| compound | symmetry | system | theory | remark | result |
|---|---|---|---|---|---|
| orthorhombic chromium niobium oxide (CrNbO4) | No. 60 | - | r2SCAN+U shifted to the HSE06 gap | - | real part of the refractive index for E ∥ a at 589 nm 2.53; n_b(589 nm) 2.47; n_c(589 nm) 2.46 |
| C20H12N6O2 | P21/c | - | r2SCAN+rVV10 | - | density of states effective mass for electrons 4.3 m0; effective density of states at the conduction band edge at 300 K 2.2e+20 cm⁻³; E_CB2 − E_CB1 0.00 eV; effective mass of holes 1.9 m0; density of states effective mass of holes 6.9 m0; N_V (300 K) 4.6e+20 cm⁻³ |
| orthorhombic intermetallic Gd2Mg3Ni2 | No. 65 | - | DFT-r2SCAN | - | d(log moment)/d(log volume) 0.02; bulk modulus −V(∂P/∂V) 53.0 GPa |
| Na3GdMn3O3(AsO4)3 | P63/m | - | r2SCAN+U | - | spin splitting between the valence band edges 1.43 eV; spin splitting between the conduction band edges 1.39 eV |
| monoclinic GePmS4Tl | No. 11 | - | r2SCAN+rVV10 | 4f levels left out | E_hull 0.0 meV per atom; theoretical density 5.20 g/cm³; formation energy with SOC -1.167 eV atom⁻¹ |
| triclinic palladium sulfide (Pd13S2) | No. 2 | - | DFT-r2SCAN | - | C11 196 GPa; C12 140 GPa; C13 134 GPa; C22 191 GPa; C23 122 GPa; C33 168 GPa |
| K2ZrH6 | Ama2 | - | r2SCAN + SOC | - | energy separation of the spin-split valence bands 0.00 meV; spin splitting Δ_CB 3 meV; conduction-band spin-splitting coefficient α 0.09 eV Å |
| tetragonal ordered YSe0.8S0.2 | No. 139 | - | DFT-r2SCAN | - | absorption cross section per unit volume of a small sphere in water from 400 to 700 nm 53 μm²/μm³; absorption cross section per unit volume of a small sphere in water from 700 to 1350 nm 4.6 μm²/μm³ |
| SrCaAsBr | R3m | - | DFT-HSE06 | - | calculated direct band gap 2.18 eV; bandgap calculated with spin–orbit coupling (SOC) 2.02 eV |
| hexagonal intermetallic Mg2Al | No. 189 | - | DFT-r2SCAN | - | shear modulus G 23.9 GPa; Young modulus 62.1 GPa; lateral contraction ratio ν 0.30; theoretical density 2.06 g/cm³; bulk modulus −V(∂P/∂V) 50.4 GPa; elastic anisotropy (universal index) 0.22 |
| tetragonal radium lanthanum zinc sulfide (RaLa2ZnS5) | No. 140 | - | r2SCAN+rVV10 | - | m_e* (∥ ab) 0.46 m0; m_e*[001] 1.1 m0 |
| YbHf2Ir3 | P4/mmm | 193Ir Mössbauer spectrum | DFT-r2SCAN | - | mean isomer shift δ with respect to metallic iridium 1.18 mm/s |
| tetragonal barium yttrium manganese sulfide (BaY2MnS5) | No. 140 | - | DFT-r2SCAN | - | highest spin moment in any atom-centred sphere 3.99 Bohr magnetons |
| monoclinic potassium thallium cobalt chloride (KTlCoCl4) | No. 11 | - | r2SCAN+U+rVV10 | - | nearest-neighbour Co–Cl distance 2.26 Å; nearest-neighbour K–Cl distance 3.10 Å; nearest-neighbour Tl–Cl distance 3.12 Å |
| tetragonal As3Ba2F2Sr4 | No. 139 | - | r2SCAN+rVV10 | - | electronic density of states at the Fermi level N(E_F) 0.25 per eV per atom |
| tetragonal intermetallic LaAg2GaSn | No. 129 | - | DFT-r2SCAN | - | C11 123 GPa; C12 45.8 GPa; C13 65.2 GPa; C33 107 GPa; C44 30.5 GPa; C66 27.5 GPa |
| tetragonal As3GeLa2Rh4 | No. 115 | - | DFT-r2SCAN | - | magnetization 0.043 T; spin polarisation P(E_F) 22 % |
| orthorhombic intermetallic HfNiRuZn | No. 47 | - | DFT-r2SCAN | - | modulus of the nickel nuclear quadrupole coupling e²Qq/h 12.8 MHz; highest zero-field quadrupole resonance frequency of the Ni nuclei 7.10 MHz; V_zz at the Ru nucleus -9.47 ×10²¹ V/m²; Ru quadrupolar asymmetry parameter η_Q 0.40; modulus of the ruthenium nuclear quadrupole coupling e²Qq/h 105 MHz; highest zero-field quadrupole resonance frequency of the Ru nuclei 30.7 MHz |
| trigonal lanthanum silver molybdenum oxide (LaAgMo2O8) | No. 164 | - | DFT-r2SCAN | - | number of electrons in occupied 4d states per Mo atom 3.4; barycentre of the filled part of the Mo 4d band referenced to the valence band edge E_v -4.17 eV; number of electrons in occupied 2p states per O atom 4.7; barycentre of the filled part of the O 2p band referenced to the valence band edge E_v -2.51 eV |
| orthorhombic AsMoO6Rb | No. 70 | - | DFT-r2SCAN | - | shear modulus G 21.7 GPa; Young modulus 55.2 GPa; lateral contraction ratio ν 0.27; theoretical density 4.03 g/cm³; bulk modulus −V(∂P/∂V) 37.4 GPa; elastic anisotropy (universal index) 0.80 |
| rhombohedral AgBiO8S2 | No. 148 | - | DFT-r2SCAN | - | density of states effective mass for electrons 0.68 m0; effective density of states at the conduction band edge at 300 K 1.4e+19 cm⁻³; E_CB2 − E_CB1 0.87 eV; effective mass of holes 3.5 m0; density of states effective mass of holes 6.9 m0; N_V (300 K) 4.6e+20 cm⁻³ |
| trigonal Ce2O2P | No. 164 | - | DFT-r2SCAN | - | absorption cross section per unit volume of a small sphere in water from 400 to 700 nm 19 μm²/μm³; absorption cross section per unit volume of a small sphere in water from 700 to 1350 nm 1.7 μm²/μm³ |
| monoclinic LaS3Sb | No. 14 | - | r2SCAN+rVV10 | - | Bader partial charge averaged over La sites 1.94 e; Bader partial charge averaged over Sb sites 1.20 e; Bader partial charge averaged over S sites -1.05 e |
| tetragonal ordered CuIn0.5Ga1.5 | No. 115 | - | DFT-r2SCAN | - | interband contribution to ε_2 at 0.5 eV 57; interband contribution to ε_2 at 0.75 eV 39; interband contribution to ε_2 at 1 eV 24; interband contribution to ε_2 at 1.25 eV 14; interband contribution to ε_2 at 1.5 eV 13; interband contribution to ε_2 at 2 eV 35 |